Q: What does PBEsol give for Li5PS4Cl2 [Amm2]?
A: The electron band mass is 1.22 m_0.

Q: What does r2SCAN give for RbScTe2 [P63/mmc]?
A: The electron band mass is 0.68 m_0.